Computed values

bare amorphous Al2O3, one impact of a neutral 50 eV Ar atom, incident along the normal, on a line that passes 0.79 Å from O 0.6 Å below the top and 0.88 Å from Al 1.2 Å below the top, slab at 0 K | r2SCAN molecular dynamics (remark: one trajectory, not a mean; a learned potential made the glass) | kinetic energy of the remaining atoms at the end of the simulation (232 fs) 14.92 eV | ΔE_pot at end of run (232 fs) 15.98 eV | energy dissipated by the damping representing the surrounding solid by the end of the 232 fs run 17.42 eV
rhombohedral AlLaO3, Ca-Ca pair (Ca_La–Ca_La), in its lowest form at each charge | DD-r2SCAN (remark: rough, as the host's stress is far from linear; not checked against measurements) | lowest eigenvalue of the elastic dipole tensor in charge state 0 (positive for lattice expansion) -8.7 eV | median of the three elastic dipole tensor eigenvalues for the defect with charge 0 (positive when the crystal tends to expand) 2.2 eV | highest principal component of the elastic dipole tensor, P_max (charge state 0, positive for expansion of the host) 3.3 eV
aqueous cleavage of the Si-O bond of Si-OH at a corner of the cube Si8O12, whose other corners bear H (a cluster model of SiO2) by water, 3 further explicit waters, in pure water, associative path | ωB97M-V/SMD//B3LYP-D4 (remark: this method missed its lab check) | electronic energy change from the isolated reactants to intermediate 3 (adduct) -2.0 kJ/mol | electronic energy of the fourth transition state (Si–O bond breaking) with respect to the isolated reactants 2.2 kJ/mol | product complex (PC) electronic energy relative to infinitely separated reactants -35.7 kJ/mol
monoclinic ZrO2, Nb-O pair (Nb_Zr–O_i), charge -2, spin 1/2, about C1 symmetry, nucleus: Zr with 7 O at 2.05 to 2.38 Å, 3.42 Å from the atom with the most spin | r2SCAN on HSE06 geometries (remark: not checked against measurements) | ⁹¹Zr nuclear quadrupole coupling constant (NQCC) -31.9 MHz